DFT results

gas-phase reaction SeMeBr → SeMe + Br by a collision-limit estimate on PBE0-D3(BJ) (remark: not checked against measurements) => log10 k_∞ (s⁻¹), upper bound, 200 °C -8.3, log10 k_∞ (s⁻¹), upper bound, 300 °C -4.1, log10 k_∞ (s⁻¹), upper bound, 400 °C -1.2
gas-phase reaction InEt3 → InEt2 + Et by a collision-limit estimate on ωB97M-V//PBE0-D3(BJ) (remark: not checked against measurements) => log10 k_∞ (s⁻¹), upper bound, 200 °C -6.8, log10 k_∞ (s⁻¹), upper bound, 300 °C -2.1, log10 k_∞ (s⁻¹), upper bound, 400 °C 1.2
gas-phase reaction Ti(tBu)Cl3 → TiCl3 + tBu by a collision-limit estimate on CCSD(T)//PBE0-D3(BJ) (remark: not checked against measurements) => log10 k_∞ (s⁻¹), upper bound, 200 °C -3.6, log10 k_∞ (s⁻¹), upper bound, 300 °C 0.4, log10 k_∞ (s⁻¹), upper bound, 400 °C 3.2
gas-phase reaction TaCl4(OiPr) → TaCl4 + OiPr by a collision-limit estimate on ωB97M(2)//PBE0-D3(BJ) (remark: not checked against measurements) => log10 k_∞ (s⁻¹), upper bound, 200 °C -25.9, log10 k_∞ (s⁻¹), upper bound, 300 °C -18.0, log10 k_∞ (s⁻¹), upper bound, 400 °C -12.4
the gas-phase reaction MgCp(SiH3) → MgCp + SiH3 by a collision-limit estimate on ωB97M(2)//PBE0-D3(BJ) (remark: not checked against measurements) => log10 k_∞ (s⁻¹), upper bound, 200 °C -9.4, log10 k_∞ (s⁻¹), upper bound, 300 °C -4.6, log10 k_∞ (s⁻¹), upper bound, 400 °C -1.2
gas-phase reaction Si(NMe2)3(OSiH3) → Si(NMe2)3 + OSiH3 by a collision-limit estimate on ωB97M(2)//PBE0-D3(BJ) (remark: not checked against measurements) => log10 k_∞ (s⁻¹), upper bound, 200 °C -45.3, log10 k_∞ (s⁻¹), upper bound, 300 °C -33.9, log10 k_∞ (s⁻¹), upper bound, 400 °C -26.0
gas-phase reaction AlBr3(NMe3) → AlBr3 + NMe3 by a collision-limit estimate on CCSD(T)//PBE0-D3(BJ) (remark: not checked against measurements) => log10 k_∞ (s⁻¹), upper bound, 200 °C -1.1, log10 k_∞ (s⁻¹), upper bound, 300 °C 2.4, log10 k_∞ (s⁻¹), upper bound, 400 °C 4.9
gas-phase reaction Ag(OtBu) → Ag + OtBu by a collision-limit estimate on CCSD(T)//PBE0-D3(BJ) (remark: not checked against measurements) => log10 k_∞ (s⁻¹), upper bound, 200 °C -5.7, log10 k_∞ (s⁻¹), upper bound, 300 °C -1.8, log10 k_∞ (s⁻¹), upper bound, 400 °C 0.9
gas-phase reaction [Li(OH)]2 → 2 Li(OH) by a collision-limit estimate on CCSD(T)//PBE0-D3(BJ) (remark: not checked against measurements) => log10 k_∞ (s⁻¹), upper bound, 200 °C -11.3, log10 k_∞ (s⁻¹), upper bound, 300 °C -6.4, log10 k_∞ (s⁻¹), upper bound, 400 °C -2.9
gas-phase reaction Zn(allyl)2 → Zn(allyl) + allyl by a collision-limit estimate on ωB97M(2)//PBE0-D3(BJ) (remark: not checked against measurements) => log10 k_∞ (s⁻¹), upper bound, 200 °C -7.3, log10 k_∞ (s⁻¹), upper bound, 300 °C -2.6, log10 k_∞ (s⁻¹), upper bound, 400 °C 0.7
gas-phase reaction Sb(NHMe)3 → Sb(NHMe)2 + NHMe by a collision-limit estimate on ωB97M(2)//PBE0-D3(BJ) (remark: not checked against measurements) => log10 k_∞ (s⁻¹), upper bound, 200 °C -9.8, log10 k_∞ (s⁻¹), upper bound, 300 °C -4.7, log10 k_∞ (s⁻¹), upper bound, 400 °C -1.2
the gas-phase reaction MoO2(iPr-amd)2 → MoO2(iPr-amd) + iPr-amd, iPr-amd: N,N'-diisopropylacetamidinato by a collision-limit estimate on ωB97M(2)//PBE0-D3(BJ) (remark: not checked against measurements) => log10 k_∞ (s⁻¹), upper bound, 200 °C -11.1, log10 k_∞ (s⁻¹), upper bound, 300 °C -5.2, log10 k_∞ (s⁻¹), upper bound, 400 °C -1.1